Simulation summary

| formula | case | functional | remark | 300 °C effective formation energy referred to the bulk crystal at stoichiometry [eV] |
|---|---|---|---|---|
| the Si vacancy on Ni/Si-terminated δ-Ni2Si(011) | ideal cut, lowest-energy termination | RPBE | not checked against measurements; a lower form of the defect may exist; may depend on the cell's size; this ideal face wouldn't be stable in equilibrium | -0.18 |
| silicon vacancy defect on the (101)-oriented surface of ThSi$_{2}$-type LaSi$_{2}$ terminated by Si atoms | top atoms shifted to the lowest form found in the cut's own cell | DFT-PBEsol | not checked against measurements; this form of the face wouldn't be stable in equilibrium | 0.27 |
| adsorbed atomic W on Si/W-terminated WSi$_{2}$(103) (C11b phase) | ideal cut | DFT-PBEsol | not checked against measurements; its lowest form is W on Si's site plus Si adatom; this ideal face wouldn't be stable in equilibrium; may not be converged with the cell's size | 1.85 |